Ti2Pd5 (C2/c), (010) surface
functional: DFT (r2SCAN)
work function φ: 4.5 eV

BiCu3Ni2 (P4/nmm)
functional: DFT (r2SCAN)
heat of formation: 0.1 eV atom⁻¹

KAgTeS3 (P21/c)
functional: r2SCAN+rVV10
heat of formation: -0.5 eV atom⁻¹

Mo2V2O11 (P-1), Li_i center
functional: DFT (r2SCAN)
remark: may include the filling of a band
Eb of one added Li atom: 3.45 eV
insertion voltage for a single Li atom: 3.45 V

SnGeSi8 (I-4)
functional: hybrid DFT (HSE06)
computed bandgap energy: 1.1 eV

Sr9Fe5WO21 (Cm)
functional: r2SCAN+U
K0: 137 GPa

TiHf29O32N18 (Cm)
functional: DFT (r2SCAN)
average volume per atom: 14 A^3/atom

PtCu3N (Pm-3m)
functional: DFT (r2SCAN)
K0: 198 GPa